Computed values

Y₂GeCl₂ (R-3m, no. 166) by G₀W₀@HSE06 with spin-orbit coupling => E_inv (G0W0, negative for inverted bands) 1.33 eV, energy margin of the topological classification (G0W0) 1.33 eV
La₂Ge₂Se (R-3m, no. 166) by G₀W₀@HSE06 with spin-orbit coupling => E_inv (G0W0, negative for inverted bands) -0.95 eV, energy margin of the topological classification (G0W0) 0.11 eV
β-As₂Te₃ by G₀W₀@HSE06 with spin-orbit coupling => E_inv (G0W0, negative for inverted bands) 0.55 eV, energy margin of the topological classification (G0W0) 0.55 eV
CdIn₄Sb₄S (R3m, no. 160) by G₀W₀@HSE06 with spin-orbit coupling => E_inv (G0W0, negative for inverted bands) 0.07 eV